Calculated properties

Crystal & Space group & Case & Theory & Remark & net spin moment [μB per atom] \\
\hline
orthorhombic MgVO3 & Cmcm & (100)-plane biaxial strain: +2.4%, cell clamped out of plane & DFT-HSE06 & - & 0.20 \\
orthorhombic Ta2FeCo2 & Immm & - & SCAN+rVV10 & - & 0.59 \\
orthorhombic La2YMn4Sn4 & Immm & at p = 4 GPa & DFT-HSE06 & not the ground state & 1.56 \\
monoclinic Co3GaAl2In & C2/m & (001) plane strained biaxially by -3% & DFT-PBEsol & - & 0.11 \\
MnTiZr6 & P-6m2 & - & DFT-r2SCAN & - & 0.54 \\
triclinic C14H10Br4FeS9 & P-1 & at p = 2 GPa & rVV10+SOC & - & 0.13 \\
NdNiBi & F-43m & - & DFT-r2SCAN & - & 1.04 \\
cubic VRhTe & F-43m & - & PBEsol+SOC & - & 0.67 \\
orthorhombic Fe5Pt4Ni & Pmmm & (001) plane strained biaxially by +2.4% & DFT-PBEsol & - & 1.63 \\
monoclinic CoPt3Ni4 & C2/m & - & DFT-PBEsol & - & 0.67 \\
Sr3RuFe2O9 & P4/mmm & - & DFT-PBEsol & - & 0.50 \\
trigonal K2BaMnV2O8 & P-3m1 & (11-20) plane strained biaxially by -1% & DFT-PBEsol & - & 0.36 \\